{"formula": "As₂OSeS", "sg": "P1, #1", "case": "-2.4% biaxial strain in the (010) plane", "xc": "HSE06+D3(BJ)", "average volume per atom [Å3/atom]": 19.4}
{"formula": "Mg₆SO₃Se₂", "sg": "P1, #1", "xc": "DFT-r2SCAN", "computed lowest direct band-gap energy E_dir [eV]": 2.438}
{"formula": "Rb₂TeCl₄I₂", "sg": "I4/m, #87", "xc": "r2SCAN-L", "electron band mass [m0]": 0.68}
{"formula": "Hf₃ScTi₄Sb₄", "sg": "I4mm, #107", "xc": "MACE-MPA-0 (machine-learned potential)", "minimum optical phonon frequency ω_min at the Γ point (imaginary modes negative) [1/cm]": 45.05}